Task: estimate the PBEsol result for Ga2CuAuO4 in P-6m2 (remark: doubtful: the gap is so narrow that the bands may be inverted).
Answer: hole mass (harmonic mean over directions) 0.408 m_e

Task: estimate the PBEsol result for pseudobrookite-type TiAl2O5 (+2.4% uniaxial strain along [010], other dimensions held) (remark: without LO-TO splitting).
Answer: highest zone-center phonon frequency 839 cm⁻¹

Q: What does PBEsol give for Cu3GaY2O6 in C2/m (remark: doubtful: it relaxed to a cell whose proportions differ from the given one's by over 8%)?
A: The volume is 13.6 Å³ per atom.

Q: What does HSE12 give for La4S2TeSeH4 in C2/m?
A: The volume is 19.5 Å³ per atom.